Computed values

| crystal | system | theory | remark | ΔE per molecule added, θ = 0 → 0.7 nm⁻² [eV] | ΔE per molecule added, θ = 0.7 → 1.4 nm⁻² [eV] | ΔE per molecule added, θ = 1.4 → 2.1 nm⁻² [eV] |
|---|---|---|---|---|---|---|
| non-crystalline SiO₂ with 4.1 surface OH groups per square nanometer | inhibitor layer of pyrrole (bound by pyrrole + OH* → C4H4N* + H2O), slab cell with a surface area of 1.45 nm² | optB88-vdW//r2SCAN+rVV10 | r2SCAN+rVV10 missed its lab check on layers' densities and losses; one patch of a glass that a learned potential made; the slab has a lower form; this layer may not form | 0.23 | 0.29 | 0.49 |